DFT results

formula	space group	case	theory	calculated band gap [eV]	lab value
Sr2TaNO3	Cmcm	-	evGW0@PBEsol	2.13	-
Au2SnS2Se	Cmc21	-	HSE03	2.03	-
Zr4Mo4Al3Ga	Amm2	+1.2% biaxial strain in the (001) plane	r²SCAN	0.00	-
NaZr2BiTe2	R-3m	-	HSE06	0.00	-
IrPtAl2	Cmmm	-	HSEsol	0.00	-
Ga2Si2S3O3	P1	-	HSE06	3.03	-
ZnSnSSe	P2/m	-	optB88-vdW	0.00	-
ferroelectric LiNbO3	R3c	+1% biaxial strain in the (11-20) plane	HSE06	5.09	unstrained LiNbO3 (R3c): optical gap 3.85 eV (single crystal, congruent composition, absorption edge at 322 nm)